compound; symmetry; case; theory; remark; result
gaseous CoF2⁻; -; triplet, anion of: cobalt difluoride; ωB97X-D3(BJ); -; zero-point energy 0.087 eV
amorphous SiO₂ with 4.1 OH groups/nm²; -; "O atom (in C5H13O2Si; bonded to C and Si; accepting an H bond from O; one of 2 alike) of the adsorbed product of the step O-H* + Si(nPr)(OMe)3 → O-Si(nPr)(OMe)2* + MeOH, coverage 0.69 per nm²"; r²SCAN ΔSCF on r²SCAN+rVV10 geometries; "not checked against measurements; one small patch, and a learned potential made the glass; the surface is metastable, as it has a lower form; the product may have lower forms"; "core-level O 1s binding-energy shift (relative to O bonded to C and Si in gaseous Si(nPr)(OMe)3) 0.73 eV; initial-state part of the O 1s shift (relative to O bonded to C and Si in gaseous Si(nPr)(OMe)3) 1.46 eV; final-state (screening) part of the O 1s shift (relative to O bonded to C and Si in gaseous Si(nPr)(OMe)3) -0.73 eV"
Cu₂O(100) with 5.6 bridging OH/nm² (model of native copper oxide); -; "reaction C4H10O3P* + H2 → BuPO3H2 + H* at a full inhibitor layer of butylphosphonic acid (bound by BuPO3H2 + OH* → PC4H10O3* + H2O; 5.6 per nm²), 1.43 nm² cell, gas at 10 Pa"; transition-state theory on HSE06-D3(BJ)//r²SCAN+rVV10; r2SCAN+rVV10 missed its lab check on layers' densities and losses; "Ea for desorption of the gaseous product (Arrhenius, 250 °C) 0.93 eV; lg(k_des/s⁻¹) for gaseous product desorption, T = 250 °C 12.1"
monoclinic ZrO2; P21/c; S on O's site, on the O site with 3 Zr neighbours at a mean 2.09 Å, net spin 0 μB at charge 0 and 1 μB at charge -1; HSE06; "from an extrapolated curve; such barriers missed their lab check, and real ones can be far lower"; "ΔEb for electron capture, q = 0 (classical, from potential energy curves along the configuration coordinate) 0.08 eV; nonradiative electron capture barrier in the Marcus approximation, charge state 0 before capture 0.10 eV"
monoclinic (P21/c) Hf0.25Zr0.75O2 with Y on 12.5% of the cation sites and compensating vacancies on 3.12% of the O sites; -; stress-free, one quasi-random Zr21Hf7Y4O62 cell; r2SCAN; not checked against measurements; one third of the trace of the optical dielectric tensor 4.61
β-ZrF₄(100) with one ZrF₄ adunit; -; reaction Zr* + F* + C2H6(g) → Zr(C2H5)* + HF(g) at the added Zr atom (originally bonded to 6 F), 1.54 nm² cell; ωB97M-V//r²SCAN+rVV10; not checked against measurements; reaction energy of ligand uptake 2.08 eV
amorphous InGaZnO₄ cooled from the melt at 3 K/ps; -; "In atom (with a share of the trapped electrons; neighbours O at 2.12, 2.19, 2.20, 2.28 and 2.28 Å; nearest metal In at 2.96 Å; 2.07 Å from the defect) at an O vacancy holding one H (charge -1; as H on metal; the missing O was bonded to 3 In; nearest metals In at 1.6 Å, In at 2.1 Å, In at 2.2 Å, Ga at 2.9 Å and Ga at 3.5 Å)"; r2SCAN; "such values missed their lab check, which had only other elements; a learned potential made the glass; metals trap two of the electrons, and in HSE06 such forms are almost never as stable as charge +1"; "C_Q(¹¹⁵In) 133 MHz; electric-field-gradient (EFG) asymmetry η 0.36"
amorphous Ga-Zn oxide (Ga:Zn = 1:1); -; Ga atom (bonded to 4 O at 1.80 to 1.90 Å), defect-free, quenched sample 1; LAK on r²SCAN geometries; "such values missed their lab check; a learned potential made the glass"; NQCC C_Q for Ga-71 14.4 MHz
N₂H₄ on an isolated monolayer of WSe₂; -; coverage 0.66 per nm², intact; ωB97M-V//r²SCAN+rVV10; not checked against measurements; adsorption energy (negative if bound) -0.29 eV
(111)-oriented silicon with hydrogen surface termination outside the reaction site; -; band of the wag of PH2 bonded to Si (one mode per cell) at the reacting site after the step PH3(g) → PH2* + H* (at two neighbouring top atoms (bare Si and bare Si)), 1.2 nm² cell; rev-vdW-DF2; "not checked against measurements; the product may have lower forms"; out-of-plane IR intensity per cell 0.4 km/mol
bond scission in CCHCH₂CCCHCHC* to give CCH₂CHC* and CCHCHC* on Ru(0001) with a pre-existing CN adlayer of density 2.0 nm⁻²; -; 1.02 nm² cell; r²SCAN+rVV10//rev-vdW-DF2; "the same calculation in rev-vdW-DF2 missed its lab check on clean surfaces' barriers; close to its periodic image, so may depend on the cell's size"; "forward activation barrier from the adsorbed reactant 0.89 eV; reverse activation barrier from the separately adsorbed products 1.43 eV; ΔEa,app (covered − clean), with gas-phase reference states 0.16 eV"
amorphous 3:1:2 indium-gallium-zinc oxide; -; metal atom (of those within 4 Å) whose 1s level changes most at interstitial H (charge +1); LAK on r²SCAN geometries; "such values missed their lab check; a learned potential made the glass; some sites include a lasting rearrangement of the glass"; "mean absolute ⁶⁷Zn NQCC (C_Q) across 6 sites where that atom is Zn 24.7 MHz; lower end of the range of ⁶⁷Zn C_Q magnitudes across 6 sites occupied by zinc 20.1 MHz; unsigned ⁶⁷Zn QCC (C_Q), max. over 6 Zn sites 28.1 MHz; standard deviation (1σ) of the magnitude of the ⁶⁷Zn quadrupolar coupling constant C_Q over 6 Zn sites 3.7 MHz"